We ran G0W0 with spin-orbit coupling on Zr2SnO5 (Pmmn) and found that its calculated energy band gap is 3.90 eV.

When trigonal SrGe4O9(11-21) surface (P321, #150) is calculated with DFT-r2SCAN, the surface energy σ is 0.86 J/m^2.